First-principles data

Mn4AlC2As (P-6m2, No. 187) by MS0 => density of states within about 0.4 eV of the Fermi energy 0.383 states/eV per atom, near-EF spin polarization -15.53 %, maximum spin magnetic moment on a single atom 2.193 Bohr magnetons
NbWGeSi3 (P4mm, No. 99), neutral W vacancy, pure-element reservoirs, 24-atom supercell by r²SCAN => energy of formation 3.74 eV
(110) Mg3ZrAu2 surface (Pmc21, No. 26), 8.1 Å thick layer by r²SCAN => work function φ 3.69 eV
(110) CrNi5Zn4 surface (P4/mmm, No. 123), 7.3 Å thick layer by HSE => work function φ 4.51 eV
Fe2Ni7 (P-31m, No. 162) by optB88-vdW => net magnetization 1.07 μB/atom
VHf3NbC5 (Imm2), (010) surface, 6.7 Å film by HSE => calculated VBM–CBM gap 0.00 eV
NbCoNiAl (F-43m) by PBEsol+SOC => net magnetization 0.21 μB/atom
Zr4TaNb3N8 (Amm2), neutral Nb vacancy (site 1 of 3), 32-atom cell, from the pure elements by GGA-PBEsol => energy of formation 2.24 eV
MgCd4ZnTe6 (P3m1, No. 156), Sb at the Te position (site 5 of 6), Sb doping level: 16.7% by GGA-PBEsol (remark: doubtful) => total magnetic moment per cell 0.161 Bohr magnetons, maximum spin magnetic moment on a single atom 0.067 Bohr magnetons
zircon LuVO4, Ta at the Lu position, site fraction 1/6 by vdW-DF-cx (remark: doubtful: it includes the strain energy of another functional's geometry) => ΔE_sub 4.50 eV
Sr3SeS2 (P-3m1, No. 164) by DD-PBE0 => calculated VBM–CBM gap 3.55 eV
VRh5 (Cmmm), (010) surface, 5.6 Å film by HSE => density of states within about 0.2 eV of the Fermi energy 0.679 states/eV per atom
D022 VAl3 (I4/mmm), Sn substituting for Al (site 2 of 2), 1 in 27 by HSE => density of states within about 0.4 eV of the Fermi energy 0.099 states/eV per atom
AgMnInTe3 (P1, No. 1), neutral Te self-interstitial, calculated in a cell of 36 atoms by r²SCAN => total magnetic moment per cell 0.000 Bohr magnetons, maximum spin magnetic moment on a single atom 4.485 Bohr magnetons
FeCo3Ni8 (P-31m, No. 162), Au at the Ni position (next to 3 Fe and 9 Ni), site fraction 1/24 by GGA-PBEsol => ΔE_sub 0.70 eV
Cu3Al (Pm-3n, No. 223), Pb at the Al position, site fraction 1/8 by GGA-PBEsol => ΔE_sub 1.44 eV
Tl2ZnF4 (I4/mmm), (001) surface, 13.8 Å film by HLE16 => E_vac − E_VBM 7.44 eV
MgZn5STe2Se3 (Pm) by SevenNet-l3i5+D3(BJ) (machine-learned potential) => formation energy -0.68 eV per atom
MgHgZnS3 (Imm2) by PET-OMat-S+D3(BJ) (machine-learned potential) (remark: without LO-TO splitting) => highest-frequency Γ mode without LO–TO splitting 365 cm-1
Ca2Sc2Sb2P (I4/mmm, No. 139), neutral Sc vacancy, calculated in a cell of 35 atoms by HSEsol => density of states within about 0.4 eV of the Fermi energy 0.314 states/eV per atom
CdZnSi2As4 (I-4, No. 82) by HSE => V/N 22.8 Å³/atom
PdSe6Cl2 (P21/c) by GGA-PBEsol => calculated largest energy gap near the Fermi level 0.939 eV, calculated HOMO-LUMO gap 0.939 eV
orthorhombic AgCNS (Pnnm, No. 58), Te at the S position, site fraction 1/8 by r²SCAN => a-axis length 7.056 angstrom, lattice parameter b 11.27 angstrom, c-axis length 4.236 angstrom, avg. dopant–NN distance 2.032 angstrom, ΔV/V (per-atom volumes) 3.917 %
Th2NSbO (I-4m2), (100) surface, 8.0 Å film by SCAN+rVV10 => work function φ 3.00 eV